{"compound": "thermal ALD of Ru on Ru(10-11) from Ru(dmpd)2, then H2", "system": "doses: 10 Pa for 2 s then 100 Pa for 10 s, with 5 s purges, dmpd: 2,4-dimethylpentadienyl", "method": "a mean-field microkinetic model on rev-vdW-DF2 (worse than guessing on published processes)", "remark": "this model missed its lab check; the model has no sink for the precursor's carbon, so any that stays limits growth; self-limited growth, with solid C favoured", "net growth per cycle (GPC) of Ru at 300 °C [atoms/nm²]": 0.18, "net growth per cycle (GPC) of Ru at 400 °C [atoms/nm²]": 0.30}